DFT results

- In₃Pt₂Ca₃ in P-62m: PBEsol volume 23.8 Å3/atom
- Ga₃BP₄ in Pmm2: HSE06 calculated band gap Eg 1.61 eV
- Fe₄ZrSi₂(001) surface in P4₂/mnm, 9.2 Å film: HSE06 work function Φ 4.46 eV
- La3SnSb2 in Immm, (100) surface, 9.0 Å film: r2SCAN+SOC work function Φ 3.67 eV
- La2Rh3Al in R-3m, neutral H interstitial, 24-atom cell: HSE06 density of electronic states g(E) within roughly 0.4 eV on either side of the Fermi level 0.321 states/eV per atom
- WNbTa₂C₂(11-20) surface in P3m1, 7.7 Å film: PBEsol density of electronic states g(E) within roughly 0.2 eV on either side of the Fermi level 0.706 states/eV per atom
- AuCo₂S₄ in I4₁/amd, V_Au× defect, 28-atom cell: GAM density of electronic states g(E) within roughly 0.4 eV on either side of the Fermi level 0.627 states/eV per atom
- Ni₄CoFe₂ in I4/mmm: PBEsol+DMFT largest long-lived d-shell local moment in the paramagnetic state 2.064 μB, maximum equal-time d-shell moment 2.523 μB
- Sc15BiTe4Se4 in P1: LDA density of electronic states g(E) within roughly 0.4 eV on either side of the Fermi level 0.969 states/eV per atom
- Sb₂AsS₂ in C2/m, freestanding sheet, 3 layers: HISS+SOC (remark: doubtful: this k-mesh is coarse for a metal) ionization potential 4.81 eV
- HfCoPt2 in I4/mmm, (100) surface, 3.9 Å film: PBEsol average nearest-neighbor distance 2.561 Å, film thickness t from the outermost nuclear positions 2.041 Å, minimum nearest-neighbour distance 2.546 Å
- InCs₂F₅ in P4/mmm: r2SCAN unit-cell parameter a 6.664 Å, c-axis lattice parameter 4.247 Å
- MnAgNaTe₂ in P3m1, Bi_Te defect (next to 1 Ag and 3 Mn), 1 in 12: PBEsol+DMFT (remark: not the ground state) largest long-lived d-shell local moment in the paramagnetic state 4.812 μB, maximum equal-time d-shell moment 4.832 μB
- BiRuAs in P2₁/c: r2SCAN+SOC density of electronic states g(E) within roughly 0.4 eV on either side of the Fermi level 0.602 states/eV per atom
- PbSnAgYS₄ in P2/m: HSE06 calculated band gap Eg 1.27 eV
- Al₄Mn in I4/m: WC density of electronic states g(E) within roughly 0.2 eV on either side of the Fermi level 0.487 states/eV per atom, spin polarization near EF -25.61 %, maximum site-projected spin moment 1.483 μB
- Rh8Ni in I4/mmm, (110) surface, 22.5 Å film: HSE03 work function Φ 5.18 eV
- greenockite (cadmium sulphide), Cu_Cd defect, 1 in 18: r2SCAN unit-cell parameter a 4.129 Å, c-axis lattice parameter 6.746 Å, doped-site bond distance d_avg, averaged over the 4 nearest neighbours 2.323 Å, atomic volume change ΔΩ/Ω0 -1.948 %
- Sn₂InAu₄ in Pbam, Pt_Au defect (next to 2 Au, 2 In and 3 Sn), 1 in 16: r2SCAN+D3(BJ) energy of substitution -0.49 eV
- IrYSi(010) surface in Pnma, 8.4 Å film: PET-OMat-S (machine-learned potential) γ_surf 1.51 J m⁻²
- Ag₂GeS₂Se(100) surface in Cmc2₁, 11.8 Å film: PBEsol electron affinity χ 4.35 eV
- ZnRu₄Hf₅ in P4/mmm: MACE-MPA-0 (machine-learned potential) formation energy -0.68 eV atom⁻¹
- In₅P₃As₂(11-20) surface in R-3m, 7.8 Å film: r2SCAN average nearest-neighbor distance 2.640 Å, film thickness t from the outermost nuclear positions 6.227 Å, minimum nearest-neighbour distance 2.604 Å
- ZrTeHI, freestanding sheet: r2SCAN unit-cell parameter a 3.789 Å, thickness t measured between outermost atomic centres 4.025 Å
- VMgI₄ in P2/m, freestanding sheet, 2 layers: HSE06+D3 me* 0.35 m0
- FeRuCaP₂ in I-4m2, As_P defect, 1 in 10: PBEsol density of electronic states g(E) within roughly 0.4 eV on either side of the Fermi level 0.448 states/eV per atom
- Zr₂O(010) surface in Pnnm, 8.5 Å film: MACE-MPA-0 (machine-learned potential) (remark: doubtful) γ_surf 1.96 J m⁻²
- VLiN₂ in I-42d, Ti_V defect, 1 in 10: r2SCAN calculated maximum gap around the Fermi energy 1.649 eV, calculated HOMO-LUMO energy gap ΔEHL 0.000 eV
- AlInCl₆ in C2, freestanding sheet, 1 layer: PBEsol+D3 electron affinity χ 3.82 eV
- HgCu₂GeS₃Se in Cm, I_Se defect, 1 in 4: HSE06 calculated maximum gap around the Fermi energy 0.734 eV, calculated HOMO-LUMO energy gap ΔEHL 0.000 eV
- CuNpPO in P4/nmm: HSE06 calculated band gap Eg 0.00 eV
- HfTiNb4Ga6 in C2/m: TM (remark: doubtful: it includes the strain energy of another functional's geometry) formation energy -0.42 eV atom⁻¹